Calculated properties

According to HSE06 on r2SCAN geometries, hexagonal SiC (4H, P6₃mc) with 3.0×10²¹ Be atoms/cm³ occupying 6.25% of the Si positions (charge-neutral periodic doping, hexagonal site bonded to 4 carbon atoms, cell fixed to the undoped r2SCAN lattice, dopant site symmetry 3m, no spin-orbit interaction) (remark: not checked against measurements; another form is close in energy, and other methods may prefer it; its carriers are neither clearly free nor bound) has a shift with doping of the lowest-lying state of the split conduction band minimum (CBM) of 0.145 eV, a lowest-sublevel spectral weight of the split conduction band minimum (CBM) of 66 %, a shift of the second-lowest split CBM level upon doping of 0.474 eV, a spectral weight of the second-lowest level formed by splitting of the conduction band edge Ec of 23 %, a ΔE on doping (3rd-lowest sublevel of the split CB edge) of 0.627 eV and a spectral weight of the third-lowest level into which the conduction band edge splits of 9 %. According to r2SCAN, 4H-SiC (P63mc) with Pb on 2.78% of the Si sites (1.3×10²¹ cm⁻³) (periodic array of neutral dopants, site beside 4 C (hexagonal), at the undoped r2SCAN lattice, site symmetry 3m, no spin-orbit coupling) (remark: not checked against measurements; another form is close in energy, and other methods may prefer it) has a shift with doping of the lowest-lying state of the split conduction band minimum (CBM) of 0.012 eV, a lowest-sublevel spectral weight of the split conduction band minimum (CBM) of 81 %, a shift of the second-lowest split CBM level upon doping of 0.223 eV and a spectral weight of the second-lowest level formed by splitting of the conduction band edge Ec of 16 %. At the LAK on r2SCAN geometries level, SiGe (F-43m) with V on 6.25% of the Ge sites (1.5×10²¹ cm⁻³) (ordered alloy, periodic array of neutral dopants, at the undoped r2SCAN lattice, no spin-orbit coupling) (remark: not checked against measurements; the conduction band edge is ill-defined) shows a shift ΔE of the lowest CBM-derived majority-spin level upon doping of -1.730 eV, a spectral weight (lowest level of the split CB edge, majority spin) of 7 %, a ΔE on doping (2nd-lowest sublevel of the split CB edge, majority spin) of 0.100 eV, a majority-spin spectral weight of the second-lowest level of the split bottom of the conduction band of 43 %, a doping-induced energy shift of the 3rd-lowest sublevel of the split conduction band edge, majority spin of 0.470 eV and a majority-spin spectral weight of the third-lowest level of the split bottom of the conduction band of 41 %. At the HSE06 on r2SCAN+rVV10 geometries level, 2H-MoS2 (P63/mmc) with N on 2.08% of the S sites (7.7×10²⁰ cm⁻³) (bulk layered crystal, periodic array of neutral dopants, at the undoped r2SCAN+rVV10 lattice, no spin-orbit coupling) (remark: not checked against measurements; its carriers are neither clearly free nor bound) shows a shift with doping of the lowest-lying state of the split conduction band minimum (CBM) of -0.036 eV, a lowest-sublevel spectral weight of the split conduction band minimum (CBM) of 10 %, a shift of the second-lowest split CBM level upon doping of 0.059 eV, a spectral weight of the second-lowest level formed by splitting of the conduction band edge Ec of 75 %, a ΔE on doping (3rd-lowest sublevel of the split CB edge) of 0.224 eV and a spectral weight of the third-lowest level into which the conduction band edge splits of 10 %.